* Al₃O₃N (amorphous), reaction Al-O + H2 → Al-H + H-O of one molecule with one Al-O bond, at one 1.79 Å bond picked as typical, with the attacked Al bonded to 2 O and 2 N, and the leaving O to 3 Al at angles of 119° and 139° to the bond, in the product: r²SCAN+rVV10 (remark: a learned potential made the glass; other bonds change too; the attacked bond doesn't fully break) distance of the departing oxygen atom from the attacked aluminum atom 2.22 angstrom, separation between the Al under attack and the incoming molecule's attacking H 1.64 angstrom, r(attacking H···transferred H) 2.50 angstrom, r(leaving O···transferred H) 0.99 angstrom